{"compound": "CsMg3CdBi3", "space_group": "Pmm2", "method": "r2SCAN+rVV10", "crystallographic density Dx [g/cc]": 5.93, "atomization energy per atom [eV per atom]": 2.32}
{"compound": "TiMn2Pt3Sn3", "space_group": "Imm2", "method": "r2SCAN+rVV10", "crystallographic density Dx [g/cc]": 10.30, "decomposition energy (negative if stable) [meV atom⁻¹]": 18, "atomization energy per atom [eV per atom]": 5.16, "DOS at the Fermi level [per eV per atom]": 0.49}
{"compound": "FLiBe (Li2BeF4)", "space_group": "#227", "method": "r2SCAN", "crystallographic density Dx [g/cc]": 2.85, "decomposition energy (negative if stable) [meV atom⁻¹]": 11, "atomization energy per atom [eV per atom]": 4.82}
{"compound": "Sr2NiIrO6", "space_group": "#148", "method": "r2SCAN+U", "crystallographic density Dx [g/cc]": 7.12}
{"compound": "ScPt2Ga", "space_group": "#63", "method": "r2SCAN", "crystallographic density Dx [g/cc]": 12.66, "decomposition energy (negative if stable) [meV atom⁻¹]": 13, "atomization energy per atom [eV per atom]": 5.66, "DOS at the Fermi level [per eV per atom]": 0.47}
{"compound": "LuFe2O4", "space_group": "#10", "method": "r2SCAN+U", "crystallographic density Dx [g/cc]": 6.75}
{"compound": "Na2PdBr6", "space_group": "#12", "method": "r2SCAN+rVV10", "crystallographic density Dx [g/cc]": 4.07, "atomization energy per atom [eV per atom]": 2.61}
{"compound": "ThTc2", "space_group": "P63/mmc", "method": "r2SCAN", "crystallographic density Dx [g/cc]": 12.26, "decomposition energy (negative if stable) [meV atom⁻¹]": -9, "atomization energy per atom [eV per atom]": 6.28, "DOS at the Fermi level [per eV per atom]": 0.72}
{"compound": "rutile MgF2", "space_group": "P42/mnm", "experiment": "density 3.148 g/cm³ (sellaite, artificial material), cohesive energy 4.91 eV per atom (heats of formation)", "method": "PBE", "crystallographic density Dx [g/cc]": 3.03, "decomposition energy (negative if stable) [meV atom⁻¹]": -3520, "atomization energy per atom [eV per atom]": 4.79}
{"compound": "(C2H6SBr)2(TeBr6)", "space_group": "P-1", "method": "rev-vdW-DF2", "crystallographic density Dx [g/cc]": 2.96}
{"compound": "potassium ferrite (KFeO2)", "space_group": "#62", "method": "r2SCAN+U", "crystallographic density Dx [g/cc]": 3.21, "decomposition energy (negative if stable) [meV atom⁻¹]": 17}
{"compound": "LiSi2BO6", "space_group": "#5", "method": "r2SCAN", "crystallographic density Dx [g/cc]": 2.66, "decomposition energy (negative if stable) [meV atom⁻¹]": 43, "atomization energy per atom [eV per atom]": 6.22}
{"compound": "paratellurite (tellurium dioxide)", "experiment": "density 6 g/cm³ (α (paratellurite), single crystal), cohesive energy 3.57 eV per atom (heats of formation)", "method": "r2SCAN+rVV10", "crystallographic density Dx [g/cc]": 6.06, "decomposition energy (negative if stable) [meV atom⁻¹]": -64, "atomization energy per atom [eV per atom]": 3.85}
{"compound": "NiMo2O7", "space_group": "#5", "method": "r2SCAN+U", "crystallographic density Dx [g/cc]": 4.06, "decomposition energy (negative if stable) [meV atom⁻¹]": 34}
{"compound": "LaScAs2", "space_group": "#166", "method": "PBE", "crystallographic density Dx [g/cc]": 5.55, "decomposition energy (negative if stable) [meV atom⁻¹]": 47, "atomization energy per atom [eV per atom]": 5.00, "DOS at the Fermi level [per eV per atom]": 0.128}
{"compound": "2H-tantalum disulfide", "space_group": "#194", "experiment": "density 6.86 g/cm³ (hexagonal)", "method": "r2SCAN+rVV10", "crystallographic density Dx [g/cc]": 6.96, "DOS at the Fermi level [per eV per atom]": 0.564}
{"compound": "Ba2NCl", "space_group": "#166", "method": "r2SCAN+rVV10", "crystallographic density Dx [g/cc]": 4.93, "decomposition energy (negative if stable) [meV atom⁻¹]": -54, "atomization energy per atom [eV per atom]": 4.30}
{"compound": "Cs2AlH2(BH4)", "space_group": "#63", "system": "spin polarisation off", "method": "r2SCAN", "crystallographic density Dx [g/cc]": 2.60, "atomization energy per atom [eV per atom]": 2.88}
{"compound": "BaSrAl8Te14", "space_group": "#6", "method": "r2SCAN+rVV10", "crystallographic density Dx [g/cc]": 4.58, "decomposition energy (negative if stable) [meV atom⁻¹]": 45, "atomization energy per atom [eV per atom]": 3.66}
{"compound": "Co2CrAsO6", "space_group": "#146", "method": "r2SCAN+U", "crystallographic density Dx [g/cc]": 5.69}
{"compound": "Tm3GeO", "space_group": "#221", "method": "PBE", "crystallographic density Dx [g/cc]": 10.15, "decomposition energy (negative if stable) [meV atom⁻¹]": 300, "DOS at the Fermi level [per eV per atom]": 0.91}
{"compound": "SrCaFe2O6", "space_group": "Fm-3m", "method": "r2SCAN+U", "crystallographic density Dx [g/cc]": 5.01, "decomposition energy (negative if stable) [meV atom⁻¹]": 22, "DOS at the Fermi level [per eV per atom]": 0.11}
{"compound": "Sc2MoB6", "space_group": "#166", "method": "PBE", "crystallographic density Dx [g/cc]": 4.96, "decomposition energy (negative if stable) [meV atom⁻¹]": -134, "atomization energy per atom [eV per atom]": 6.63, "DOS at the Fermi level [per eV per atom]": 0.08}
{"compound": "Cu3Au-type Mn3Pt", "method": "PBE", "crystallographic density Dx [g/cc]": 11.59, "decomposition energy (negative if stable) [meV atom⁻¹]": 35, "atomization energy per atom [eV per atom]": 4.52, "DOS at the Fermi level [per eV per atom]": 0.73}